ZnBr2, 2D form by DFT-r2SCAN => a-axis length 3.856 Å, geometric thickness (center to center of the outermost atoms) 2.942 Å
MnFeB2 [Amm2] by MS-PBEl (remark: doubtful: it includes the strain energy of another functional's geometry) => ΔE_f -0.41 eV atom⁻¹